## GaAs, As-site Cl, charge +1, spin 1/2, about C3v symmetry, nucleus: As with 4 Ga at 2.45 Å, 6.16 Å from the atom with the most spin, mean of 3 alike
DFT-HSE06 results
remark: this charge is never the stable one
⁷⁵As nuclear quadrupole coupling constant: 3.47 MHz
EFG asymmetry parameter η: 0.77
atomic spin population (Voronoi partitioning): 0.021 electrons
PAW-sphere s spin population of the atom: 0.004 electrons
site-projected net spin of p character (PAW sphere): 0.008 electrons